First-principles data

Crystal & Symmetry & System & Theory & Remark & Result \\
\hline
Mg$_2$Sc$_3$MnS$_8$ & #166 & P = 3 GPa & HSE12 & - & net magnetic moment 0.29 μB/atom \\
Ir$_8$Li$_3$CuGe$_4$ & #139 & - & mBEEF & - & density of states within about 0.4 eV of the Fermi level 0.307 states/eV per atom \\
Fe$_2$C & #140 & - & BEEF-vdW & - & volume 8.9 Å³/atom \\
SrMgAg$_2$Ga$_2$ & #164 & - & SCAN & doubtful: it includes the strain energy of another functional's geometry & formation energy -0.38 eV/atom \\